r2SCAN molecular dynamics run on initially bare monoclinic HfO2(-111), then modified (O replaced by 2 Cl: 3.1 per nm²), recoil ejection of Hf from the surface, kick along the outward normal to the Hf atom, which has 4 Hf-O and 2 Hf-Cl bonds to the surface and lies 2.33 Å below the highest atom, 1.31 nm² cell at 0 K, one trajectory after a recoil of 21.91 eV (remark: may be off, as the trajectory didn't conserve energy well) finished: ΔPE at 10.52 fs = 1.92 eV, ΔPE at 22.73 fs = 4.86 eV, ΔPE at 36.5 fs = 6.67 eV, ΔPE at 49.27 fs = 8.10 eV, ΔPE at 67.8 fs = 10.11 eV, ΔPE at 89.2 fs = 13.42 eV
r2SCAN molecular dynamics run on (2×1)-reconstructed silicon (100) surface with one fluorine atom bonded to each dimer atom, one impact of a neutral 25 eV F atom, normal-incidence trajectory, lateral offset 1.31 Å from Si (2.5 Å below top) and 0.63 Å from Si (3.9 Å below top), T = 0 K, depths from the top host atom (positive into the slab) (remark: one trajectory, not a mean) finished: ΔPE at 0.6 fs = -0.24 eV, ΔPE at 4.5 fs = -0.25 eV, ΔPE at 8.4 fs = -0.24 eV, ΔPE at 12.4 fs = -0.36 eV, ΔPE at 16.3 fs = -0.90 eV, ΔPE at 20.1 fs = -1.93 eV
r2SCAN molecular dynamics run on (111) surface of aluminum, initially bare, with 3.6 oxygen atoms added per square nanometer, recoil ejection of O from the surface, outermost surface O, 3-fold coordinated to Al, one run after a 9.299 eV kick straight out along the normal, lateral cell area 0.83 nm², 0 K finished: ΔPE at 68.94 fs = 8.22 eV